When CMn3Zn (cubic, Pm-3m) is measured, the ordered moment is 1.6 μB (for Mn, ferromagnetic cubic phase, between 233 K and 380 K).
Q: What does RPBE give for CMn3Zn (#221) (AFM stacking of FM (111) layers)?
A: The density of states within about 0.4 eV of the Fermi level is 0.870 states/eV per atom and the largest spin moment on one atom is 1.874 μB.

Task: estimate the vdW-DF2 result for BiGe2Sb3Te8 (#8).
Answer: calculated band gap 0.34 eV

Task: estimate the DFT (PBE) result for ordered SrHf0.5Ti0.5O3 (#123) (-1.5% uniaxial strain parallel to [100]).
Answer: hole mass (harmonic mean over directions) 1.218 m_e

Task: estimate the DFT (PBE) result for ordered Hg0.5Zn0.5CO3 (#148).
Answer: energy of formation -1.19 eV/atom